Computed values

Formula & Symmetry & Theory & Average volume per atom [A^3/atom] \\
\hline
Li$_{2}$Cd$_{2}$AlP$_{3}$ & Imm2 & r²SCAN & 19.2 \\